Calculated properties

When SrGe3SiO9 (space group P321) is calculated with HSE06, the atomic volume is 12.5 Å3/atom.

When NiHf31O64 (space group Cmm2) is calculated with r2SCAN, the atomic volume is 11.1 Å3/atom.

When Pa2O4F (space group R-3m) is calculated with r2SCAN, the atomic volume is 14.1 Å3/atom.

We ran r2SCANh on KMgAlH6 (space group P-31c) and found that its atomic volume is 13.1 Å3/atom.